DFT results

Within r2SCAN fit to orders, LaYNiMnO6 (space group P-1) (transition: Curie) is found to have a Curie–Weiss temperature Θ_CW from exchange parameters fitted to magnetic orderings of 211 K, a spin-wave bandwidth from exchange constants fitted to magnetic orderings of 109 meV and a spin-wave stiffness D from energy mapping of 88 meV Å².